Computed values

HNEt2 adsorbed on bare monoclinic HfO2(-111), intact molecule, surface coverage 0.76 nm^-2 by r2SCAN+rVV10 → substrate deformation energy E_def,sub 0.23 eV, E_def(adsorbate) 0.17 eV, adsorbate-surface interaction energy E_int at the adsorbed geometry -2.07 eV, E_ads,nl (nonlocal dispersion part of the adsorption energy) -0.46 eV
SiH2Cl2/β-Si3N4(10-10) adsorption system, bare surface, intact molecule, surface coverage 0.76 nm^-2 by r2SCAN+rVV10 (remark: at best metastable, as a reacted form is lower in r2SCAN+rVV10) → substrate deformation energy E_def,sub 0.45 eV, E_def(adsorbate) 0.51 eV, adsorbate-surface interaction energy E_int at the adsorbed geometry -1.99 eV, E_ads,nl (nonlocal dispersion part of the adsorption energy) -0.28 eV, adsorption-induced change in zero-point energy 0.02 eV, harmonic wavenumber of the highest-frequency adsorbate mode 2349 cm-1
AsH3 on amorphous Al2O3 with fluorine at 7.2 per nm², intact molecule, surface coverage 0.90 nm^-2 by r2SCAN+rVV10 (remark: one small patch, and a learned potential made the glass; the surface is metastable, as it has a lower form) → substrate deformation energy E_def,sub 0.24 eV, E_def(adsorbate) 0.07 eV, adsorbate-surface interaction energy E_int at the adsorbed geometry -1.01 eV, E_ads,nl (nonlocal dispersion part of the adsorption energy) -0.14 eV, adsorption-induced change in zero-point energy 0.06 eV, harmonic wavenumber of the highest-frequency adsorbate mode 2291 cm-1
HfCp(NMe2)3 adsorbed on bare β-Mo2N(001), intact molecule, surface coverage 0.69 nm^-2 by r2SCAN+rVV10 (remark: partly dissociated, with a bond stretched by over 18%; the surface is metastable, as it has a lower form) → substrate deformation energy E_def,sub 1.21 eV, E_def(adsorbate) 5.61 eV, adsorbate-surface interaction energy E_int at the adsorbed geometry -10.70 eV
pyridine adsorbed on fluorinated hexagonal La2O3(0001), with 15.0 F per nm², coverage 0.83 per nm², intact by r2SCAN+rVV10 (remark: one of several forms of this termination; the surface is metastable, as it has a lower form) → substrate deformation energy E_def,sub 0.11 eV, E_def(adsorbate) 0.02 eV, adsorbate-surface interaction energy E_int at the adsorbed geometry -1.18 eV, E_ads,nl (nonlocal dispersion part of the adsorption energy) -0.23 eV
AsH3 on fluorinated r-TiO2(110) with terminal and bridging F densities of 5.2 and 5.2 nm⁻², intact molecule, surface coverage 0.87 nm^-2 by r2SCAN+rVV10 (remark: the surface is metastable, as it has a lower form) → substrate deformation energy E_def,sub 0.00 eV, E_def(adsorbate) 0.00 eV, adsorbate-surface interaction energy E_int at the adsorbed geometry -0.20 eV, E_ads,nl (nonlocal dispersion part of the adsorption energy) -0.13 eV, adsorption-induced change in zero-point energy 0.03 eV, harmonic wavenumber of the highest-frequency adsorbate mode 2217 cm-1
NH2 adsorbed on bare Ni(100), coverage 1.04 per nm², intact by r2SCAN+rVV10 → substrate deformation energy E_def,sub 0.13 eV, E_def(adsorbate) 0.03 eV, adsorbate-surface interaction energy E_int at the adsorbed geometry -3.61 eV, E_ads,nl (nonlocal dispersion part of the adsorption energy) -0.15 eV, adsorption-induced change in zero-point energy 0.19 eV, harmonic wavenumber of the highest-frequency adsorbate mode 3524 cm-1
N2 adsorbed on bare wurtzite ZnO(10-10), coverage 0.75 per nm², intact by r2SCAN+rVV10 → substrate deformation energy E_def,sub 0.03 eV, E_def(adsorbate) 0.00 eV, adsorbate-surface interaction energy E_int at the adsorbed geometry -0.34 eV, E_ads,nl (nonlocal dispersion part of the adsorption energy) -0.11 eV, adsorption-induced change in zero-point energy 0.03 eV, harmonic wavenumber of the highest-frequency adsorbate mode 2430 cm-1
Si2H6 adsorbed on GaN(0001), with NH2 on three in four of the top Ga atoms and NH3 on the rest, coverage 0.95 per nm², intact by r2SCAN+rVV10 (remark: the slab has an unscreened polarization field) → substrate deformation energy E_def,sub 0.01 eV, E_def(adsorbate) 0.05 eV, adsorbate-surface interaction energy E_int at the adsorbed geometry -0.39 eV, E_ads,nl (nonlocal dispersion part of the adsorption energy) -0.22 eV
adsorbed SiHCl3 on clean AlN(10-10), intact molecule, surface coverage 1.08 nm^-2 by r2SCAN+rVV10 (remark: partly dissociated, with a bond stretched by over 18%; at best metastable, as a reacted form is lower in r2SCAN+rVV10) → substrate deformation energy E_def,sub 1.03 eV, E_def(adsorbate) 3.45 eV, adsorbate-surface interaction energy E_int at the adsorbed geometry -7.50 eV, E_ads,nl (nonlocal dispersion part of the adsorption energy) -0.41 eV, adsorption-induced change in zero-point energy 0.03 eV, harmonic wavenumber of the highest-frequency adsorbate mode 1572 cm-1
diethylzinc on clean Cu(110), intact molecule, surface coverage 0.93 nm^-2 by r2SCAN+rVV10 → substrate deformation energy E_def,sub 0.14 eV, E_def(adsorbate) 1.07 eV, adsorbate-surface interaction energy E_int at the adsorbed geometry -3.23 eV, E_ads,nl (nonlocal dispersion part of the adsorption energy) -0.59 eV
N2 adsorption on clean Ia-3 In2O3(111), intact molecule, surface coverage 0.56 nm^-2 by r2SCAN+rVV10 → substrate deformation energy E_def,sub 0.00 eV, E_def(adsorbate) 0.00 eV, adsorbate-surface interaction energy E_int at the adsorbed geometry -0.24 eV, E_ads,nl (nonlocal dispersion part of the adsorption energy) -0.11 eV, adsorption-induced change in zero-point energy 0.02 eV, harmonic wavenumber of the highest-frequency adsorbate mode 2420 cm-1
W(NtBu)2(NMe2)2 adsorbed on bare bixbyite Y2O3(111), intact molecule, surface coverage 0.52 nm^-2 by r2SCAN+rVV10 → substrate deformation energy E_def,sub 0.48 eV, E_def(adsorbate) 1.95 eV, adsorbate-surface interaction energy E_int at the adsorbed geometry -5.19 eV, E_ads,nl (nonlocal dispersion part of the adsorption energy) -1.10 eV
Ti(NMe2)4 adsorbed on Ge(100)-(2×1), with one H on each dimer atom, coverage 0.78 per nm², intact by r2SCAN+rVV10 → substrate deformation energy E_def,sub 0.01 eV, E_def(adsorbate) 0.03 eV, adsorbate-surface interaction energy E_int at the adsorbed geometry -0.68 eV, E_ads,nl (nonlocal dispersion part of the adsorption energy) -0.51 eV